First-principles data

With GGA-PBEsol, we obtain for Sb2B3N5 (#119) (remark: without LO-TO splitting) a highest zone-center phonon frequency of 1012 cm-1.
With r²SCAN, we obtain for TiZrCN (R3m) (-0.8% uniaxial strain along [1-100]) a volume of 11.2 Å³/atom.